{"compound": "w-BN", "space_group": "P63mc", "system": "(21-30) surface, ending in BN over BN, from the bulk band edges", "method": "r2SCAN", "CBM depth below vacuum [eV]": 0.90, "observed": "BN (cubic, F-43m): electron affinity = -0.3 eV"}